formula	space group	functional	cell length a [Å]	length of lattice vector c [Å]	mass density [g/cc]	⟨d_NN⟩ [Å]	separation of the closest pair of atoms [Å]
AlGa3La	I4mm	r2SCAN	4.517	10.14	6.016	2.707	2.498